First-principles data

Compound	Symmetry	System	Theory	Remark	Result
amorphous ZrO<sub>2</sub> on an amorphous Al<sub>2</sub>O<sub>3</sub> substrate	-	O atom (bonded to 4 Al at 1.78 to 2.16 Å; 4.9 Å from the defect's centre; 3.3 Å into the amorphous Al2O3 from the interface) at interstitial H (charge +1; 1.8 Å into the amorphous Al2O3 from the interface) in a stack	HSE06 ΔSCF	atoms' shifts narrowly missed their lab check; one small model of the interface; includes this model's interface dipole	O 1s core-level shift with respect to the mean binding energy in the interior of a-ZrO<sub>2</sub> without the defect 1.50 eV
α-cristobalite SiO2(101) with 4.9 single silanols per nm²	-	O atom (in C3H9O4Si; bonded to C and Si; accepting an H bond from O) of the adsorbed product of the step O-SiHMe(OEt)* + O3 → O-SiMe(OEt)(OOOH)* (earlier: SiHMe(OEt)2 binds at O-H and loses OEt as EtOH), coverage 0.61 per nm²	HSE06 ΔSCF on r²SCAN+rVV10 geometries	not checked against measurements; the product may have lower forms	core-level O 1s binding-energy shift (relative to O bonded to C and Si in gaseous SiHMe(OEt)2) 0.65 eV
ordered Hf<sub>0.5</sub>Zr<sub>0.5</sub>O<sub>2</sub>	Pc, No. 7	W–N complex (W<sub>Hf</sub>–N<sub>O</sub>), polar orthorhombic phase, Hf and Zr in alternate (001) planes, charge +3, on the O site with 2 Hf at 2.04 to 2.13 Å and 1 Zr at 2.17 Å, atom: O with 1 N at 1.47 Å, 1 Hf at 2.20 Å, 1 W at 2.22 Å and 1 Zr at 2.41 Å, 1.5 Å from the defect	PBEsol ΔSCF on r²SCAN geometries	such values missed their lab check	O 1s core-level shift relative to the same site in the perfect crystal 2.98 eV; O 1s BE shift referenced to the mean over O sites in the pristine host 2.75 eV
amorphous Al<sub>2</sub>O<sub>3</sub> on an amorphous InGaZnO<sub>4</sub> substrate	-	O atom (bonded to 1 O at 1.45 Å and 2 Zn at 2.15 to 2.17 Å; bonded to the added O; 5.4 Å into the amorphous InGaZnO4 from the interface) at interstitial O (charge 0; 5.3 Å into the amorphous InGaZnO4 from the interface) in a stack	PBEsol ΔSCF on HSE06 geometries	atoms' shifts narrowly missed their lab check; one small model of the interface; includes a wider rearrangement of the stack	defect-induced shift in the O 1s binding energy of the same atom 1.44 eV; O 1s chemical shift due to initial-state effects, relative to the same atom in the defect-free system 1.14 eV; final-state component of the O 1s CLS vs. the same atom in the defect-free cell 0.30 eV
amorphous InZnO_x (In/Zn = 2/1)	-	O atom (of those within 4 Å) whose 1s level changes most at an O vacancy holding two H (charge 0)	LAK ΔSCF on r²SCAN geometries	not checked against measurements; a learned potential made the glass; some sites aren't minima in HSE06; some sites include a lasting rearrangement of the glass	average O 1s chemical shift from the mean oxygen binding energy in the defect-free film (8 sites) -0.27 eV; O 1s chemical shift with respect to the average O 1s binding energy in the defect-free film, lowest of 8 sites -0.86 eV; O 1s chemical shift with respect to the average O 1s binding energy in the defect-free film, highest of 8 sites 0.31 eV; 1-sigma scatter of the oxygen 1s core-electron binding energy shift (ΔCEBE) across 8 sites 0.38 eV
amorphous GaZnO_x (Ga/Zn = 1/1)	-	O atom (neighbours Ga at 1.85 Å (which has 4 O), Zn at 2.03 Å (4 O), Zn at 2.04 Å (4 O), Zn at 2.07 Å (5 O)), defect-free, melt-quenched sample 8	r²SCAN ΔSCF	not checked against measurements; a learned potential made the glass	O 1s core-level binding energy shift relative to the O average in the defect-free film 0.05 eV
amorphous multicomponent oxide with In, Ga and Zn cations in a mole ratio of 1:3:2	-	O atom (neighbours Ga at 1.93 Å (which has 4 O), Ga at 1.93 Å (4 O), Zn at 1.99 Å (4 O), Zn at 2.16 Å (4 O); 1.76 Å from the defect) at an O vacancy (charge +2; the missing O was bonded to 1 In, 1 Ga and 2 Zn; nearest metals Ga at 2.0 Å, Zn at 2.1 Å, Zn at 2.5 Å, In at 2.7 Å and Ga at 3.5 Å)	HSE06 ΔSCF on r²SCAN geometries	not checked against measurements; a learned potential made the glass; includes a lasting rearrangement of the glass; without the cell's charged background, about 0.2 eV higher per unit of positive charge	O 1s core-level binding energy shift relative to the O average in the defect-free film 1.02 eV
amorphous InGaO_x (In/Ga = 3/1)	-	O atom (neighbours In at 2.09 Å (which has 5 O), In at 2.11 Å (6 O), In at 2.27 Å (6 O), In at 2.40 Å (6 O); 2.71 Å from the defect) at interstitial H (charge -1; as H on metal; nearest metals Ga at 1.6 Å, In at 2.4 Å, In at 3.1 Å, In at 3.3 Å and Ga at 3.6 Å)	HSE06 ΔSCF on r²SCAN geometries	not checked against measurements; a learned potential made the glass; usually not the lowest form at this charge; includes a lasting rearrangement of the glass; without the cell's charged background, about 0.2 eV higher per unit of positive charge	O 1s core-level binding energy shift relative to the O average in the defect-free film -0.58 eV
metal–insulator–metal stack of o-Hf<sub>0.5</sub>Zr<sub>0.5</sub>O<sub>2</sub> and two W(001) contacts, enriched in oxygen by 6.0 atoms per nm²	-	O atom (bonded to 1 Al at 1.84 Å, 2 Zr at 2.12 to 2.29 Å and 1 W at 2.31 Å; bonded to the added Al; 1.4 Å outside the electrode's outer plane that the polarization points towards) at Al on W's site (0.6 Å outside the electrode's outer plane that the polarization points towards) in a stack	PBEsol ΔSCF on r²SCAN geometries	atoms' shifts narrowly missed their lab check; one small model of the interface; the stack has a lower, rebuilt form; the shift's zero is unsure by a few tenths of an eV	ΔBE O 1s vs. the mean reference line at 3 to 5.5 Å from the metal in pristine o-Hf<sub>0.5</sub>Zr<sub>0.5</sub>O<sub>2</sub> -0.04 eV; initial-state part of the O 1s shift (relative to the mean line 3 to 5.5 Å from the metal in the orthorhombic Hf0.5Zr0.5O2 without the defect) 0.33 eV; final-state (screening) part of the O 1s shift (relative to the mean line 3 to 5.5 Å from the metal in the orthorhombic Hf0.5Zr0.5O2 without the defect) -0.37 eV
amorphous multicomponent oxide with In, Ga and Zn cations in a mole ratio of 3:2:1	-	O atom (of a hydroxyl; neighbours Ga at 1.92 Å (which has 5 O), In at 2.21 Å (6 O); H at 0.968 Å; 0.97 Å from the defect) at interstitial H (charge -1; as a hydroxyl; nearest metals Ga at 2.4 Å, In at 2.8 Å, Zn at 2.9 Å, Zn at 3.0 Å and Ga at 3.6 Å)	r²SCAN ΔSCF	a learned potential made the glass; it may ionize in a larger cell; metals trap two of the electrons, and in HSE06 such forms are almost never as stable as charge +1; includes a lasting rearrangement of the glass; without the cell's charged background, about 0.2 eV higher per unit of positive charge	O 1s core-level binding energy shift relative to the O average in the defect-free film 1.62 eV
amorphous HfO<sub>2</sub> on an amorphous In<sub>3</sub>GaZn<sub>2</sub>O<sub>8</sub> substrate	-	O atom (bonded to 4 Hf at 2.10 to 2.17 Å; 3.4 Å from the defect's centre; 5.7 Å into the amorphous HfO2 from the interface) at interstitial H (charge +1; 5.6 Å into the amorphous HfO2 from the interface) in a stack	HSE06 ΔSCF	atoms' shifts narrowly missed their lab check; one small model of the interface	O 1s core-level shift with respect to the mean binding energy in the interior of a-HfO<sub>2</sub> without the defect 0.66 eV
uncovered (111) face of rhodium	-	O atom (in C5H7CuO2; bonded to C and Cu; one of 2 alike) of the adsorbed product of the step Cu(acac)2 → Cu(acac)* + acac*, coverage 1.01 × 10¹⁴ cm⁻²	RPBE ΔSCF on r²SCAN+rVV10 geometries	not checked against measurements; the product may have lower forms	work-function-corrected O 1s binding energy shift vs. O with 2 bonded H neighbours in H<sub>2</sub>O vapour (Φ of the adsorbate-free surface added) -4.11 eV
amorphous form of In<sub>2</sub>O<sub>3</sub>	-	O atom (neighbours In at 2.06 Å (which has 5 O), In at 2.07 Å (5 O), In at 2.07 Å (6 O); 2.51 Å from the defect) at an O vacancy (charge 0; the missing O was bonded to 4 In; nearest metals In at 1.9 Å, In at 2.0 Å, In at 2.4 Å, In at 2.5 Å and In at 3.6 Å)	HSE06 ΔSCF on r²SCAN geometries	not checked against measurements; a learned potential made the glass; it may ionize in a larger cell	O 1s core-level binding energy shift relative to the O average in the defect-free film -0.11 eV
Al2O3 on Al0.25Ga0.75N(0001)	-	O atom (bonded to 3 Al at 1.74 to 1.85 Å; 2.9 Å from the defect's centre; 1.3 Å into the amorphous Al2O3 from the interface at the N face (000-1) of Al0.25Ga0.75N) at an N dangling bond (backed by two Ga and one Al) with S in place of the N (charge 0; 0.6 Å into the Al0.25Ga0.75N from the interface at the N face (000-1) of Al0.25Ga0.75N) in a stack	PBEsol ΔSCF on HSE06 geometries	atoms' shifts narrowly missed their lab check; one small model of the interface; the glass has partly ordered	defect-induced shift in the O 1s binding energy of the same atom -0.17 eV; O 1s chemical shift due to initial-state effects, relative to the same atom in the defect-free system -0.20 eV; final-state component of the O 1s CLS vs. the same atom in the defect-free cell 0.03 eV
Si<sub>4</sub>O<sub>5</sub>N<sub>2</sub>-covered Si(001)	-	O atom (bonded to 2 Si at 1.63 to 1.64 Å with an angle of 135°; 2.8 Å from the defect's centre; 4.4 Å into the amorphous Si4O5N2 from the other interface) at an O vacancy (charge 0; 4.2 Å into the amorphous Si4O5N2 from the interface) in a stack	r²SCAN ΔSCF on HSE06 geometries	atoms' shifts narrowly missed their lab check; one small model of the interface	O 1s core-level shift with respect to the mean binding energy in the interior of a-Si<sub>4</sub>O<sub>5</sub>N<sub>2</sub> without the defect -0.35 eV
amorphous In-Ga-Zn oxide (In:Ga:Zn = 4:1:1)	-	O atom (neighbours Ga at 1.83 Å (which has 4 O), In at 2.05 Å (5 O), In at 2.14 Å (5 O); 2.46 Å from the defect) at an O vacancy holding one H (charge +1; as H on metal; the missing O was bonded to 2 In and 1 Ga; nearest metals Ga at 1.7 Å, In at 2.4 Å, In at 2.6 Å, In at 3.3 Å and In at 3.6 Å)	r²SCAN ΔSCF	not checked against measurements; a learned potential made the glass; without the cell's charged background, about 0.2 eV higher per unit of positive charge	O 1s core-level binding energy shift relative to the O average in the defect-free film 0.60 eV
hydroxylated α-Al<sub>2</sub>O<sub>3</sub>(0001) surface with 15.3 bridging OH groups per nm²	-	O atom (in a molecule with no bond to the surface; bonded to C and Si; accepting 2 H bonds from O) of intact adsorbed SiMe3(OEt), coverage 0.73 × 10¹⁴ cm⁻²	r²SCAN ΔSCF on r²SCAN+rVV10 geometries	not checked against measurements	core-level O 1s binding-energy shift (relative to O bonded to C and Si in gaseous SiMe3(OEt)) -0.53 eV; initial-state part of the O 1s shift (relative to O bonded to C and Si in gaseous SiMe3(OEt)) 0.43 eV; final-state (screening) part of the O 1s shift (relative to O bonded to C and Si in gaseous SiMe3(OEt)) -0.96 eV
amorphous InZnO_x (In/Zn = 1/1)	-	O atom (neighbours Zn at 2.03 Å (which has 4 O), Zn at 2.03 Å (4 O), In at 2.12 Å (5 O), In at 2.21 Å (5 O)), defect-free, melt-quenched sample 7	HSE06 ΔSCF on r²SCAN geometries	not checked against measurements; a learned potential made the glass	O 1s core-level binding energy shift relative to the O average in the defect-free film 0.39 eV
tetragonal strontium titanium oxide	-	Na substituting for Sr, charge -1, atom: O with 2 Ti at 1.92 to 1.95 Å, 1 Na at 2.71 Å and 3 Sr at 2.73 to 2.84 Å, 2.7 Å from the defect	HSE06 ΔSCF on r²SCAN geometries	such values missed their lab check	O 1s core-level shift relative to the same site in the perfect crystal 0.03 eV; O 1s BE shift referenced to the mean over O sites in the pristine host 0.02 eV
amorphous Ga-Zn oxide (Ga:Zn = 1:5)	-	O atom (of a hydroxyl; neighbours Zn at 2.02 Å (which has 4 O), Zn at 2.06 Å (4 O), Zn at 2.07 Å (2 O); H at 1.017 Å; 1.02 Å from the defect) at interstitial H (charge -1; as a hydroxyl; nearest metals Zn at 2.5 Å, Zn at 2.5 Å, Zn at 2.6 Å, Zn at 2.6 Å and Zn at 2.9 Å)	r²SCAN ΔSCF	a learned potential made the glass; it may ionize in a larger cell; metals trap two of the electrons, and in HSE06 such forms are almost never as stable as charge +1; includes a lasting rearrangement of the glass; without the cell's charged background, about 0.2 eV higher per unit of positive charge	O 1s core-level binding energy shift relative to the O average in the defect-free film 0.69 eV
Mo(110)/m-HfO<sub>2</sub>(010)/Mo(110) stack with 5.6 extra O atoms per nm²	-	O atom (bonded to 3 Hf at 2.07 to 2.13 Å; 2.3 Å from the defect's centre; 3.7 Å into the monoclinic HfO2(010) from the electrode's outer plane) at an O vacancy (1.7 Å into the monoclinic HfO2(010) from the electrode's outer plane) in a stack	r²SCAN ΔSCF	atoms' shifts narrowly missed their lab check; one small model of the interface	defect-induced shift in the O 1s binding energy of the same atom 0.16 eV
amorphous HfO<sub>2</sub> on an amorphous Al<sub>2</sub>O<sub>3</sub> substrate	-	O atom (bonded to 1 Al at 1.80 Å and 3 Hf at 2.21 to 2.33 Å; 2.6 Å from the defect's centre; 1.5 Å into the amorphous HfO2 from the interface) at interstitial H (charge -1; 0.1 Å into the amorphous HfO2 from the interface) in a stack	r²SCAN ΔSCF on HSE06 geometries	atoms' shifts narrowly missed their lab check; one small model of the interface; includes a wider rearrangement of the stack	O 1s core-level shift with respect to the mean binding energy in the interior of a-HfO<sub>2</sub> without the defect 0.31 eV
hydroxylated wurtzite ZnO(10-10), with 3.0 terminal OH, 3.0 bridging OH and 3.0 H2O per nm²	-	O atom (in C9H21O3Ti; bonded to C and Ti; accepting an H bond from O; one of 3 alike) of the adsorbed product of the step O-H* + Ti(OiPr)4 → O-Ti(OiPr)3* + iPrOH, coverage 0.75 per nm²	r²SCAN ΔSCF on r²SCAN+rVV10 geometries	not checked against measurements; the product may have lower forms	O 1s binding energy shift referenced to the O bonded to C and Ti in gas-phase TTIP -0.52 eV; initial-state part of the O 1s shift (relative to O bonded to C and Ti in gaseous Ti(OiPr)4) 0.20 eV; final-state (screening) part of the O 1s shift (relative to O bonded to C and Ti in gaseous Ti(OiPr)4) -0.72 eV
m-ZrO<sub>2</sub>(010) with TiN(001) top and bottom electrodes and 5.5 additional O atoms per nm²	-	O atom (bonded to 3 Zr at 2.02 to 2.12 Å; 3.5 Å from the defect's centre; 4.2 Å into the monoclinic ZrO2(010) from the electrode's outer plane) at interstitial F (2.1 Å into the monoclinic ZrO2(010) from the electrode's outer plane) in a stack	PBEsol ΔSCF on r²SCAN geometries	atoms' shifts narrowly missed their lab check; one small model of the interface; includes a wider rearrangement of the stack	defect-induced shift in the O 1s binding energy of the same atom 0.30 eV; O 1s chemical shift due to initial-state effects, relative to the same atom in the defect-free system 0.24 eV; final-state component of the O 1s CLS vs. the same atom in the defect-free cell 0.06 eV